With SCAN, we obtain for Nb2SiC (P63/mmc) a density of states within about 0.4 eV of the Fermi energy of 0.350 states/eV per atom.